DFT results

Formula  System  Method  Remark  Result
low-cristobalite SiO2(101) (single-silanol coverage: 4.9 nm⁻²)  band of the symmetric C-H stretch of CH3 bonded to O (2 modes per cell) at the reacting site after the step O-H* + Si(nPr)(OMe)3 → O-Si(nPr)(OMe)2* + MeOH, 1.6 nm² supercell  GGA-PBEsol  not checked against measurements; the product may have lower forms  IIR per cell (E ⊥ surface) 58 km/mol
Ge(100)-(2×1):H,OH (one of each per dimer, OH at the same end of every dimer in a row)  band of the O-H stretch of OH bonded to Ge (one mode per cell) at the reacting site after the step O-H* + SiMe3(NMe2) → O-SiMe3* + HNMe2, 1.3 nm² supercell  rev-vdW-DF2  not checked against measurements; the product may have lower forms  IIR per cell (E ⊥ surface) 18 km/mol
Si(100)-(2×1), with one H on each dimer atom  band of the scissor of CH2 bonded to C and N (mixed with the antisymmetric deformation of CH3 bonded to C; one mode per cell) at the reacting site after the step Si-H* + Hf(NEtMe)4 → Si-NEtMe* + HfH(NEtMe)3, 1.2 nm² cell  GGA-PBEsol  not checked against measurements; the product may have lower forms; rough, from few k-points  per-cell infrared absorption intensity summed over x and y in the surface plane 23 km/mol
β-Si3N4(0001) functionalized with NH2 at 6.0/nm² and NH at 6.0/nm²  band of the rock of CH3 bonded to N (mixed with the antisymmetric N-C stretch of CH3 bonded to N; the 2nd highest in wavenumber of 3 such; 10 modes per cell) at the reacting site after the step N-H* + Hf(NMe2)4 → N-Hf(NMe2)3* + HNMe2, 1.5 nm² supercell  r2SCAN+rVV10  not checked against measurements; the product may have lower forms  IIR per cell (E ⊥ surface) 5.5 km/mol
(0001)-oriented α-Al2O3 with a hydroxylated surface (15.3 bridging OH sites/nm²)  band of the bend of OH bonded to two Al (the 4th highest in wavenumber of 4 such; one mode per cell) at the reacting site after the step O-H* + MoOCl4 → O-MoOCl3* + HCl, 1.4 nm² supercell  GGA-PBEsol  not checked against measurements; the product may have lower forms; less sure, as it couples to atoms that were held  IIR per cell (E ⊥ surface) 9.1 km/mol
AlN(10-10) with NH2 and H coadsorbed one per site on all first-layer Al and N atoms respectively  band of the Al-N stretch of NH2 bonded to Al and Mo (mixed with the rock of NH2 bonded to Al and Mo; wag of NH2 bonded to Al; one mode per cell) at the reacting site after the step N-H* + MoO2Cl2 → N-MoO2Cl* + HCl, 0.9 nm² supercell  GGA-PBEsol  not checked against measurements; the product may have lower forms; rough, from few k-points  per-cell infrared absorption intensity summed over x and y in the surface plane 130 km/mol